Simulation summary

At the SevenNet-l3i5 (machine-learned potential) level, Sn7Ge6Pb3 (space group Pm) shows a bulk modulus K of 42 GPa.
At the HLE17 level, hexagonal CN₂Sn (space group P6₃/mmc) shows a calculated band gap of 1.12 eV.
At the HSE06 hybrid DFT level, cubic perovskite yttrium orthoaluminate shows a calculated band gap of 4.40 eV.
At the r2SCAN+D3(BJ) level, monoclinic BBaNaO₃ (space group C2/m) shows a static k value of 9.5.
At the HSE06 hybrid DFT level, monoclinic CdHgSe₄Zn₂ (space group Cm) shows a maximum phonon frequency at Γ (simulation cell) of 204.8 cm⁻¹.
At the PET-OMAD-S (machine-learned potential) level, orthorhombic GeMg₂SiSr₂ (space group Pmc2₁) shows an aggregate shear-wave velocity VS of 2.993 km/s and a ΘD (elastic) of 336.6 K.
According to r2SCAN meta-GGA, tetragonal AlGaNa₂S₄ (space group I4̄) has a lowest Γ-point phonon frequency excluding acoustic modes (imaginary reported as negative) of 95.49 cm⁻¹, a one-third of the trace of the high-frequency dielectric tensor of 4.019, a long-wavelength index of refraction (isotropic average) of 2.005 and a birefringence (ne − no) of 0.002.
At the PET-OMAD-S (machine-learned potential) level, orthorhombic AlTi₂ (space group Immm) shows an E_form of -0.28 eV per atom.